DFT results

compound, system, method, remark, ⁶⁷Zn quadrupole coupling constant (C_Q) [MHz]
amorphous In-Zn oxide (In:Zn = 2:1), "Zn atom (bonded to 4 O at 1.90 to 2.08 Å), defect-free, quenched sample 2", r2SCAN with semicore states, "such values missed their lab check; a learned potential made the glass; the sign means little, as η is near 1", 25.3